DFT results

formula, symmetry, theory, reflectance trough wavelength [nm], reflectance at the local minimum of the reflection spectrum [%]
MnIrPtAl, I-4m2, r2SCAN, 700, 52
copper tin phosphide Cu5SnP, P4/mmm, r2SCAN, 630, 42
manganese gallium nitride Mn6Ga2N, P4/mmm, r2SCAN, 480, 40
calcium palladium silicide Ca2PdSi, P2_1/m, r2SCAN, 390, 36